Computed values

| Crystal | Space group | Method | Surface energy γ [J/m^2] |
|---|---|---|---|
| N$_{5}$Ti$_{3}$V$_{2}$(10-17) | P6$_{3}$/mmc | PBEsol | 2.30 |
| CdLu$_{2}$N$_{8}$O$_{24}$(101) | I-4 | r2SCAN | 0.12 |